Simulation summary

In$_{4}$Sb$_{2}$S$_{9}$ (P$\bar{3}$c1, #165) by DFT-HSE06 => calculated direct band gap 1.53 eV, calculated E$_{gap}$ with SO coupling 1.44 eV